Task: estimate the r2SCAN molecular dynamics result for the recoil ejection of OH from the surface of hydroxylated monoclinic HfO2 (-111) with terminal and bridging OH densities of 2.3 and 2.3 nm⁻² (COM kick to OH along the outward normal, E_recoil = 8.009 eV, 2 O-Hf bonds to slab, group's O at depth 1.22 Å from topmost atom, A_cell = 1.31 nm², T = 0 K, one run).
Answer: out-of-plane translational kinetic energy of the OH group at time 5.77 fs 6.82 eV, out-of-plane translational kinetic energy of the OH group at time 12.19 fs 4.90 eV, out-of-plane translational kinetic energy of the OH group at time 19.66 fs 3.36 eV, out-of-plane translational kinetic energy of the OH group at time 28.43 fs 2.32 eV, out-of-plane translational kinetic energy of the OH group at time 38.65 fs 1.69 eV and out-of-plane translational kinetic energy of the OH group at time 50.05 fs 1.30 eV